Computed values

GaN (space group P63mc), B on Ga's site at the I1 stacking fault on (0001), charge 0 by r2SCAN (remark: not checked against measurements) => E_seg at the site nearest the fault plane, negative for binding -0.012 eV, change in fault energy per 1% of sites, estimated for a dilute random solid solution -0.6 mJ/m²
Ge (space group Fd-3m), Al on Ge's site at the intrinsic stacking fault on (111), charge 0, with its carrier, as in a heavily doped crystal by HSE06 on r²SCAN geometries (VASP) (remark: not checked against measurements; the cell has little or no gap) => E_seg at the site nearest the fault plane, negative for binding -0.058 eV